Compound  Symmetry  Case  Method  Remark  Result
TaRhIr₂  P4/mmm  -  HSE06  doubtful: it includes the strain energy of another functional's geometry  formation energy per atom -0.85 eV atom⁻¹
In₂Al₂AsBi₃  P3m1  -  PET-OMAD-S (machine-learned potential)  -  isotropic shear modulus μ (Hill approximation) 16.10 GPa; Hill Young's modulus E_H 42.81 GPa; second-order elastic constant C11 65.13 GPa; second-order elastic constant C12 32.70 GPa; second-order elastic constant C13 25.44 GPa; second-order elastic constant C33 78.76 GPa
chalcopyrite MgSiAs2  I-42d  +5.4% shear strain between [001] and [100]  GGA-PBEsol  -  lowest optical-branch frequency at the BZ center (negative for an imaginary mode) 71.21 cm-1
LaSH  P6₃/mmc  -  r²SCAN  doubtful  directional harmonic mean hole mass ⟨1/m_h*⟩⁻¹ 0.779 m_e
La2ScSn2  Immm  on the lattice of La2ScGe2  r²SCAN  -  density of states within about 0.2 eV of the Fermi energy 0.854 states/eV per atom; direction-averaged Drude plasma frequency 2.634 eV; ρ × λ (directional average) 24.12 10⁻¹⁶ Ω m²
Al₂BAs₃  I-4m2  under an applied pressure of 8 GPa  PBEsol on HSE06 bands + spin-orbit coupling  -  isotropically averaged electron mobility μ_e at 300 K 515.4 cm²/Vs; 300 K electron mobility parallel to the basal plane 601.3 cm²/Vs; c-axis electron mobility at 300 K 343.5 cm²/Vs; Tr(μ_h)/3 at T = 300 K 803.2 cm²/Vs; hole mobility within the (001) plane at 300 K 846.2 cm²/Vs; μ_h along c at 300 K 717.1 cm²/Vs
Mg₈In  I4/mmm  -  mBEEF  -  mean atomic volume 22.4 Å3/atom
CoNiIr₄  P4/mmm  -  HSE06  -  calculated bandgap energy 0.00 eV